| Compound | Symmetry | Method | Result |
|---|---|---|---|
| AgCdFeF6 (silver cadmium iron fluoride) | P42nm | r2SCAN+U | n(Ag 4d) per atom summed over filled states 9.9; centroid of the occupied Ag 4d PDOS (E_VBM = 0) -0.78 eV; n(Cd 4d) per atom summed over filled states 10; centroid of the occupied Cd 4d PDOS (E_VBM = 0) -7.03 eV; n(Fe 3d) per atom summed over filled states 5.5; centroid of the occupied Fe 3d PDOS (E_VBM = 0) -6.94 eV |
| Y4CoGa | C2/c | DFT-r2SCAN | average net Bader charge per Y atom 1.17 e; average net Bader charge per Co atom -2.30 e; average net Bader charge per Ga atom -2.38 e |